formula & space group & case & functional & remark & result \\
\hline
amorphous multicomponent oxide with In, Ga and Zn cations in a mole ratio of 1:4:1 & - & Ga atom (bonded to 4 O; to 5 O without the defect; 2.40 Å from the defect) at an O vacancy (charge 0; the missing O was bonded to 3 Ga; nearest metals Ga at 1.6 Å, Ga at 1.7 Å, Ga at 2.4 Å, Ga at 2.8 Å and Ga at 3.2 Å) & HSE06 on r²SCAN geometries & such values missed their lab check; a learned potential made the glass; the sign means little, as η is near 1 & quadrupole interaction constant C_Q of the ⁷¹Ga nucleus -20.6 MHz \\
electron-induced dipolar dissociation of gaseous YOCl into O⁻ and YCl⁺ & - & - & PBE0-D3(BJ)//ωB97X-D3(BJ) & not checked against measurements & thermodynamic threshold (T = 0 K) 11.66 eV \\
gaseous TiF4(SMe2) & - & name: (dimethyl sulfide)tetrafluorotitanium & ωB97X-D3(BJ) & - & maximum F–Ti–S valence angle 178 deg \\
CH$_3$C(CH$_2$)C(CH$_2$)CH$_2$(ads) → CH$_3$C(CH)C(CH$_2$)CH$_2$(ads) + H(ads) on Al-terminated RuAl(100) & - & - & harmonic transition-state theory on RPBE//rev-vdW-DF2 & - & log10 of the forward rate constant in s⁻¹ at 200 °C 0.2; log10 of the forward rate constant in s⁻¹ at 300 °C 2.5; log10 of the forward rate constant in s⁻¹ at 400 °C 4.1; 300 °C reverse rate constant per site at unit coverages, log10(k/s⁻¹) 3.9 \\
reaction W(N(CH3)2)* → W(CH3NCH2)* + H* on Si-terminated tetragonal WSi2(112) & - & - & optB88-vdW//rev-vdW-DF2 & this method puts whole depositions too far uphill & reaction energy E$_{rxn}$, non-interacting separate adsorbates -0.13 eV \\
trinickel silicide & Pm$\bar{3}$m, cubic & O$_{\mathrm{i}}$, energetically preferred site, O with 1 Si and 3 Ni neighbors, H$_2$O as the O source, H$_2$ released & r²SCAN & not checked against measurements & solution energy without ZPE correction 3.48 eV; E$_{sol}$ (with ZPE) 3.29 eV \\
the aqueous equilibrium [GeCl2(OH)3]⁻ + Cl⁻ + H⁺ ⇌ [GeCl3(OH)2]⁻ + H2O & - & - & PBE0-D3(BJ)/SMD//B3LYP-D4 with no outer waters and a literature proton hydration energy & not checked against measurements, and ωB97M-V/SMD's mean absolute error on binding constants is 8.1 log units & log K value for the reaction at 25 °C 5.4 \\
Ga-As bond breaking by HCl(aq) in GaAs modeled as a GaCl$_2$(H$_2$O)-AsH$_2$ cluster & - & explicit solvation by 3 extra waters, 1 molar etchant in preassociated form, bond from metal to entering group formed first & ωB97M-V/C-PCM//B3LYP-D4 & this method missed its lab check; the change with temperature is unreliable; the metal has fewer neighbors than in many solids, so may react far more easily than its film; the metal may hold too few waters; ωB97M-V's barriers on metals are below measured ones & common logarithm of the transition-state theory (TST) rate per bond per second with 1 molar pre-associated etchant at 80 °C 4.3 \\
gaseous SiBr(OMe) & - & name: bromo(methoxo)silicon & ωB97M-V//ωB97X-D3(BJ) & - & Br 4p weight in the hole orbital created by vertical ionization 36 %; Si 3s weight in the hole orbital created by vertical ionization 32 %; Si 3p weight in the hole orbital created by vertical ionization 24 %; hole-orbital RMS radius (vertical ionisation) 1.9 angstrom \\
reaction Ti(CH3CH(CH3)O)2* + H* → Ti(CH3CH(CH3)O)* + CH3CH(CH3)OH* on N/Ti-terminated TiN(100) & - & - & harmonic transition-state theory on RPBE//rev-vdW-DF2 & - & log10 of the forward rate constant in s⁻¹ at 200 °C, per site at unit coverages -10.2; log10 of the forward rate constant in s⁻¹ at 300 °C, per site at unit coverages -6.0; log10 of the forward rate constant in s⁻¹ at 400 °C, per site at unit coverages -3.1; 300 °C reverse rate constant per site at unit coverages, log10(k/s⁻¹) 10.7 \\
amorphous multicomponent oxide with In, Ga and Zn cations in a mole ratio of 3:1:1 & - & O atom (bonded to 2 In and 1 Zn; 3.08 Å from the defect) at an O vacancy holding one H (charge -1; as H on metal; the missing O was bonded to 3 In and 1 Ga; nearest metals Ga at 1.4 Å, In at 2.0 Å, In at 2.5 Å, In at 3.6 Å and Ga at 3.9 Å) & HSE06 on r²SCAN geometries & such values missed their lab check; a learned potential made the glass; metals trap two of the electrons, and in HSE06 such forms are almost never as stable as charge +1 & oxygen-17 quadrupolar coupling C_Q 5.17 MHz \\
single In impurity atom in glassy SiO$_2$ with 1 OH group to 6 Si & - & total cell charge +3, mean over cells of the lowest-energy site & r²SCAN & the glass is a bond-switching model & electrons lost by In according to Bader charge analysis 2.08 e; net magnetic moment (spin) 0 μB \\
the gas-phase reaction V(NEt2)4 + NH3 → V(NH2)(NEt2)3 + HNEt2 & - & - & r²SCAN-D4//PBE0-D3(BJ) & not checked against measurements & enthalpy change of the reaction at 298 K 11.3 kJ/mol \\
amorphous multicomponent oxide with In, Ga and Zn cations in a mole ratio of 2:1:3 & - & O atom (bonded to 2 In and 1 Zn; to 2 In and 2 Zn without the defect; 3.52 Å from the defect) at interstitial H (charge +1; as a hydroxyl; nearest metals Zn at 2.3 Å, In at 2.3 Å, Zn at 2.4 Å, Ga at 2.7 Å and Zn at 3.0 Å) & LAK on r²SCAN geometries & such values missed their lab check; a learned potential made the glass & oxygen-17 quadrupolar coupling C_Q -2.86 MHz \\
amorphous Al$_2$O$_3$ with 7.2 OH per 100 Å² of surface & - & reaction C2H5S* + H* → EtSH at a full inhibitor layer of ethanethiol (bound by EtSH + OH* → C2H5S* + H2O; 4.5 per nm²), 1.11 nm² periodic slab model & transition-state theory on r²SCAN+rVV10 & this method missed its lab check on layers' densities and losses; an unconfirmed saddle; one patch of a glass that a learned potential made; the slab has a lower form; with estimated vibrations & Arrhenius activation energy of the forward reaction at 250 °C 0.90 eV; forward Arrhenius parameter lg(A/s⁻¹) at 250 °C 13.5; log10 of the first-order rate constant of the forward reaction in s⁻¹ at 250 °C 4.8; log10 of the backward rate constant (s⁻¹) at 250 °C 11.7 \\
elemental silicon-I & - & Se$_{\mathrm{Si}}$–V$_{\mathrm{Si}}$, charge +1, spin 1/2, about Cs symmetry, nucleus: Si with 4 Si at 2.35 to 2.36 Å, 3.83 Å from the atom with the most spin, mean of 2 alike & r²SCAN on HSE06 geometries & - & spin density integrated over the atom's Voronoi cell 0.038 electrons \\
a-GaZnO (Ga:Zn = 5:1) & - & O atom (bonded to 3 Ga; 3.75 Å from the defect) at an O vacancy holding one H (charge +1; as H on metal; the missing O was bonded to 2 Ga and 1 Zn; nearest metals Ga at 1.9 Å, Ga at 2.0 Å, Ga at 3.2 Å, Ga at 3.3 Å and Zn at 3.5 Å) & LAK on r²SCAN geometries & such values missed their lab check; a learned potential made the glass & oxygen-17 quadrupolar coupling C_Q 6.31 MHz \\
elementary step Ru(cyclo[CCH$_2$CH$_2$CHCHCH$_2$CH$_2$CH])(CH$_2$CHCH$_2$)$_2$(ads) → Ru(CH$_2$CHCH$_2$)$_2$(ads) + cyclo[CCH$_2$CH$_2$CHCHCH$_2$CH$_2$CH](ads) on the Ru(0001) surface & - & - & harmonic transition-state theory on r²SCAN+rVV10//rev-vdW-DF2 & the same calculation in rev-vdW-DF2 missed its lab check on barriers; the barrier may be far too high, as the path may not begin at the reactant's lowest pose & log10 of the forward rate constant in s⁻¹ at 200 °C 4.6; log10 of the forward rate constant in s⁻¹ at 300 °C 6.1; log10 of the forward rate constant in s⁻¹ at 400 °C 7.2; 300 °C reverse rate constant per site at unit coverages, log10(k/s⁻¹) -1.4 \\
β-Si$_3$N$_4$(0001) termination carrying 6.0 NH$_2$ + 6.0 NH per nm² & - & Si atom (in Cl5Si2; bonded to 2 Cl and Si, and to N of the surface) of the adsorbed product of the step N-H* + Si2Cl6 → N-Si(SiCl3)Cl2* + HCl (SiCl3 = trichlorosilyl), 0.67 nm⁻² coverage & HSE06 ΔSCF on r²SCAN+rVV10 geometries & its lab check passed, but had no case like this; the product may have lower forms & Si 2p3/2 core-electron binding energy (CEBE) from the adsorbate-free substrate's vacuum level on a scale anchored to one measured line 106.72 eV; Si 2p3/2 core-level shift with respect to the substrate line 2.05 eV \\
amorphous SiO$_2$ with 4.1 OH per 100 Å² of surface & - & reaction C4H11O3Si* + H* → Si(nBu)(OH)3 at a full inhibitor layer of butyltrihydroxysilane (bound by Si(nBu)(OH)3 + H* → SiC4H11O2* + H2O; 2.8 per nm²), 1.45 nm² periodic slab model & transition-state theory on rev-vdW-DF2//r²SCAN+rVV10 & r2SCAN+rVV10 missed its lab check on layers' densities and losses; one patch of a glass that a learned potential made; the slab has a lower form & −k$_B$ d ln k$_{des}$/d(1/T) of the gaseous product at 250 °C 1.24 eV; log10 k$_{des}$ (k$_{des}$ in s⁻¹) for the gaseous product at 250 °C 7.4 \\
gaseous Ir(MeCp)(C2H4)2 & - & name: bis(ethylene)(methylcyclopentadienyl)iridium & ωB97M-V//ωB97X-D3(BJ) & - & C 2p weight in the hole orbital created by vertical ionization 75 %; Ir 5d weight in the hole orbital created by vertical ionization 18 %; H 1s weight in the hole orbital created by vertical ionization 4 %; hole-orbital RMS radius (vertical ionisation) 2.2 angstrom \\
gas-phase dissociative ionization e⁻ + TaMeCl → TaCl + CH3⁺ + 2 e⁻ & - & - & CCSD(T)//ωB97X-D3(BJ) & not checked against measurements; includes a large, rough spin-orbit shift; a ground state's spin is unsure & thermodynamic threshold (T = 0 K) 12.68 eV \\
amorphous WO$_3$ with 4.1 OH/nm² (model of the native oxide on W) & - & bis(ethylcyclopentadienyl)ruthenium adsorbed on a full inhibitor layer of (dimethylamino)trimethylsilane (bound by SiMe3(NMe2) + H* → SiC3H9* + C2H7N; 2.7 per nm²), less one molecule per cell,, 1.46 nm² periodic slab model & transition-state theory on HSE06-D3(BJ)//r²SCAN+rVV10 & not checked against measurements; one patch of a glass that a learned potential made; with estimated vibrations & activation energy for molecular desorption from the Arrhenius equation at 250 °C 0.90 eV; log10(k$_{des}$/s⁻¹) for molecular desorption at 150 °C 7.5; log10(k$_{des}$/s⁻¹) for molecular desorption at 250 °C 9.6; log10(k$_{des}$/s⁻¹) for molecular desorption at 350 °C 10.9 \\
surface reaction CH$_2$CCCHCHC_ads → CHCCCHCHC_ads + H_ads on single-crystal Ir(211) & - & - & harmonic transition-state theory on r²SCAN+rVV10//rev-vdW-DF2 & the same calculation in rev-vdW-DF2 missed its lab check on barriers & log10 of the forward rate constant in s⁻¹ at 200 °C 6.6; log10 of the forward rate constant in s⁻¹ at 300 °C 7.9; log10 of the forward rate constant in s⁻¹ at 400 °C 8.8; 300 °C reverse rate constant per site at unit coverages, log10(k/s⁻¹) 3.0 \\